Calculated properties

Calculations on V4 Zn5 (I4/mmm) with r²SCAN yield a V root mean square displacement (1D RMSD) at 0 K of 0.042 Å and a Zn root mean square displacement (1D RMSD) at 0 K of 0.044 Å.
Calculations on MnSc2S4 (C2/m) with r2SCAN and HSE06 yield a static k value of 17.5.